Simulation summary

- TiGe3O8 in Cmmm, nitrogen substitutional on oxygen (N(O)) (site 2 of 3), sublattice concentration 1/16: PBEsol unit-cell edge length a 6.337 Å, b 6.364 Å, c lattice constant 5.846 Å, average of the 3 shortest interatomic distances from the doping site 1.941 Å, lattice volume change on a per-atom basis 0.825 %
- Zn5MgO6 in P3m1, nitrogen substitutional on oxygen (N(O)) (site 3 of 6), 5.56% N doping: PBEsol unit-cell edge length a 3.245 Å, c lattice constant 15.69 Å, average of the 4 shortest interatomic distances from the doping site 1.994 Å, lattice volume change on a per-atom basis 0.544 %
- ZrScHg6 in P-6m2: r²SCAN unit-cell edge length a 6.380 Å, c lattice constant 4.842 Å, mass per unit volume 13.04 g/cm³, average nearest-neighbor distance 3.023 Å, mean Hg–neighbor distance (12 nearest neighbors) 3.119 Å
- RuPtO4 in Cmmm, F substituting for O (next to 1 Pt and 2 Ru), 1 in 16: PBEsol unit-cell edge length a 6.355 Å, b 6.421 Å, c lattice constant 3.150 Å, average of the 3 shortest interatomic distances from the doping site 2.086 Å, lattice volume change on a per-atom basis 1.238 %
- Zn3Mg2Te5 in Cm, bismuth substitutional on zinc (Bi(Zn)) (site 3 of 3), sublattice concentration 1/9: PBEsol unit-cell edge length a 7.767 Å, b 4.426 Å, c lattice constant 18.23 Å, average of the 4 shortest interatomic distances from the doping site 3.051 Å, lattice volume change on a per-atom basis 3.535 %
- FePdNi2 in I4/mmm: PBEsol unit-cell edge length a 3.630 Å, c lattice constant 7.149 Å, mass per unit volume 9.858 g/cm³, average nearest-neighbor distance 2.547 Å, minimum interatomic distance 2.547 Å
- anatase-type tin(IV) oxide: PBEsol unit-cell edge length a 4.015 Å, c lattice constant 10.26 Å, mass per unit volume 6.051 g/cm³, average nearest-neighbor distance 2.065 Å, minimum interatomic distance 2.065 Å; vs measured: SnO2 (rutile, P42/mnm): density = 6.994 g/cm³
- Al2YN3 in P-3m1, lead substitutional on aluminum (Pb(Al)), sublattice concentration 1/8: PBE unit-cell edge length a 3.147 Å, c lattice constant 7.738 Å, average of the 6 shortest interatomic distances from the doping site 2.282 Å, lattice volume change on a per-atom basis 5.138 %